PBEsol on HSE06 geometries gives an Au atom occupying a Si lattice site (AuSi) in zinc-blende SiC (3C polytype, charge 0, spin 3/2, about Td symmetry, nucleus: Si with 4 C at 1.89 Å, 5.34 Å from the atom with the most spin, mean of 12 alike) (remark: the isotropic part lacks core polarization) an isotropic ²⁹Si hyperfine coupling a of 0.41 MHz and an axial ²⁹Si hyperfine coupling b (A∥ = a + 2b) of -0.04 MHz.